Simulation summary

With hybrid DFT (HSE06), we obtain for Bi substituting for Sn (Bi_Sn) (next to 2 Si and 2 Sn) in monoclinic Sn4Ge3Si5 (Pm) (1 out of 8) (remark: doubtful) a substitution energy of 0.9 eV. With DFT (LDA), we obtain for tetragonal NpFe2Si2 (I4/mmm) a volume of 14 Å³/atom. With EAM (force field), we obtain for tetragonal Ta3W4 (I4/mmm) a bulk modulus of 252 GPa. Calculations on Bi substituting for Se (Bi_Se) in tetragonal ordered Cd0.5Hg0.5Se (I-42d) (1 out of 16) with hybrid DFT (HSE06) yield a substitution energy of 2.3 eV. Calculations on monoclinic ZrNbO4 (C2/m) with DFT (r2SCAN) yield a shortest distance between two atoms of 1.896 Å. With r2SCAN+D3(BJ), we obtain for a sheet of hexagonal PtTe2 (P63mc) (N = 2 layers) a density of states within about 0.2 eV of the Fermi level of 0.276 states/eV per atom. With hybrid DFT (HSE06), we obtain for cubic Hf2CuGa (Fm-3m) a density of states within about 0.2 eV of the Fermi level of 0.243 states/eV per atom and a mean Fermi velocity of 4.125 10⁵ m/s. Calculations on the tetragonal ordered PbSe0.4Te0.6 (100) surface (I4/mmm) (8.9-Å-thick slab) with HSE12 yield a calculated band gap of 1.4 eV. With DFT-PBEsol, we obtain for hexagonal Sc2PdGa3 (P63/mmc) a formation energy of -0.7 eV/atom. Calculations on orthorhombic ZrI2Cl (Amm2) with r2SCAN+D3(BJ) yield a lattice constant a of 6.424 Å, a lattice constant b of 12.33 Å and a lattice constant c of 7.319 Å. With HISS, we obtain for monoclinic Cs2SrZn2S4 (C2/m) a calculated smallest direct gap of 4.043 eV. Calculations on tetragonal Ca2Ag (I4/mcm) with DFT (r2SCAN) yield a lattice constant a of 7.480 Å and a lattice constant c of 6.664 Å. With DFT-PBEsol, we obtain for Cr substituting for Se in EuSeO3Cl (Pnma) (1 in 4) a substitution energy of -2.9 eV. With DFT (r2SCAN), we obtain for Br substituting for Se (Br_Se) in tetragonal HfGeSe (P4/nmm) (1 out of 16) (remark: doubtful) a substitution energy of 1.1 eV. With hybrid DFT (HSE06), we obtain for Au substituting for Pt in L12 Pt3In (Pm-3m) (1 in 24) a density of states within about 0.4 eV of the Fermi level of 0.545 states/eV per atom. With hybrid DFT (HSE06), we obtain for Se substituting for Te (Se_Te) in tetragonal Ga4SnSb2Te (I-42m) (1 out of 4) a calculated widest gap near the Fermi level of 0.586 eV and a calculated gap between filled and empty levels of 0.586 eV. Calculations on the (110) surface of MoReS2Te2 (Imm2) (10.0 Å film) with DFT (LDA) yield an ionization potential of 4.8 eV. Calculations on the monoclinic CsSnF2Br (010) surface (Cm) (10.7-Å-thick slab) with DFT (r2SCAN) yield an ionization potential of 5.8 eV. With hybrid DFT (HSE06), we obtain for a neutral Ca-on-Mg antisite (Ca_Mg) in cubic ordered Ba0.5Ca0.5Mg0.5Zn0.5 (F-43m) (simulation box of 32 atoms) a density of states within about 0.4 eV of the Fermi level of 0.755 states/eV per atom. With LDA (VWN), we obtain for the tetragonal TiAu4 (101) surface (I4/m) (16.9-Å-thick slab) a density of states within about 0.2 eV of the Fermi level of 0.516 states/eV per atom. Calculations on In substituting for Mg (In_Mg) in tetragonal MgGeP2 (I-42d) (1 out of 10) with MS1 yield a calculated widest gap near the Fermi level of 1.938 eV and a calculated gap between filled and empty levels of 0.000 eV. When undoped MgGeP2 (sphalerite, F-43m) is measured, the band gap is 2.0 eV. With DFT-PBEsol, we obtain for Pd2AgGa (P4/mmm) a bulk modulus of 158 GPa. Calculations on monoclinic Te2AsPS (C2/m) with SCAN+rVV10 yield a volume of 24 Å³/atom. Calculations on a sheet of VSn4Se10 (C2/m) (1 layer) with WC yield a magnetic moment of 0.1 μB/atom. Calculations on monoclinic Sc3ZrO (Cm) with DFT-PBEsol yield a formation energy of -1.2 eV/atom. Calculations on a neutral Ta-site vacancy (V_Ta) in tetragonal MgTaRh2 (I4/mmm) (simulation box of 32 atoms) with DFT (r2SCAN) yield a density of states within about 0.4 eV of the Fermi level of 0.401 states/eV per atom. Calculations on the rhombohedral Ta3W3Mo (11-20) surface (R3m) (9.0-Å-thick slab) with DFT-PBEsol yield a density of states within about 0.2 eV of the Fermi level of 0.817 states/eV per atom. With DFT-PBEsol, we obtain for the (110) surface of MgLaAgIn (F-43m) (12.9 Å film) a calculated band gap of 0.0 eV. Calculations on the (11-20) surface of ZnInAsTe (R3m) (4.3 Å film) with hybrid DFT (HSE06) yield a calculated band gap of 2.4 eV. With DFT (r2SCAN), we obtain for Mn substituting for Ru (Mn_Ru) in B2 TiRu (1 out of 16) a lattice constant a of 3.061 Å, a mean distance from the doped site to its 8 nearest neighbours of 2.617 Å and a change in volume per atom of -0.564 %. With hybrid DFT (HSE06), we obtain for monoclinic V2Si2O7 (C2/m) (remark: doubtful) a calculated widest gap near the Fermi level of 2.808 eV. With DFT (r2SCAN), we obtain for a neutral H-site vacancy (V_H) in trigonal Rb2MgFeH6 (P-3m1) (60-atom supercell, elemental reference states) a formation energy of 1.6 eV.